Mn5Ge in Cmmm by DFT (LDA) → net magnetization 0.5 μB/atom